| formula | symmetry | method | CBM effective mass [m_e] | experiment |
|---|---|---|---|---|
| triclinic TlMoBr5 | P-1 | r2SCAN+U+rVV10 | 0.89 | - |
| monoclinic C10H11NO2 | P21 | r2SCAN+rVV10 | 7.10 | - |
| CdGa2Se3S | P1 | r2SCAN+rVV10 | 0.19 | - |
| triclinic C16H28N2O10PtS4 | P-1 | r2SCAN+rVV10 | 1.60 | - |
| Rb2K2PdO4 | C2/m | r2SCAN | 18.00 | - |
| orthorhombic Sb2Se3 | Fdd2 | r2SCAN+rVV10 | 0.15 | Sb2Se3 (Pnma): electron mass = 2.2 m_e |
| triclinic RuMo2Te4 | P-1 | r2SCAN+rVV10 | 0.84 | - |
| RbAg2Br2Cl | P21/m | r2SCAN+rVV10 | 0.48 | - |
| trigonal BaPaMoO6 | P-31c | r2SCAN | 2.30 | - |
| monoclinic AuRhCl4 | C2/c | r2SCAN+rVV10 | 5.50 | - |
| monoclinic Sr2LaWO6 | C2/m | r2SCAN+U | 1.20 | - |
| triclinic Na2Cr2O7 | P-1 | r2SCAN | 8.80 | - |
| monoclinic C6H6NNaO3S | P21/c | r2SCAN+rVV10 | 3.80 | - |
| rhombohedral Li2MgVF6 | R3 | r2SCAN+U | 0.62 | - |
| Hf2Pt2GaSb | I-42d | r2SCAN | 0.85 | - |
| monoclinic Cs2Y2ZrSe6 | C2/m | r2SCAN+rVV10 | 0.73 | - |
| rhombohedral VSb3(PO4)6 | R3 | r2SCAN+U | 0.79 | - |
| triclinic Li4CoFeO6 | P1 | r2SCAN+U | 2.50 | - |
| orthorhombic K2ZnH4 | Pnma | r2SCAN | 0.79 | - |
| KAgPuBr5 | C2/c | r2SCAN+rVV10 | 16.00 | - |
| cubic HfVRhAl | F-43m | r2SCAN | 1.10 | - |
| monoclinic C4H4N8 | P21/c | r2SCAN+rVV10 | 1.90 | - |
| hexagonal CaMg2(SO4)3 | P63/m | r2SCAN | 0.71 | - |
| monoclinic BaSiO3 | P21/c | r2SCAN | 0.45 | - |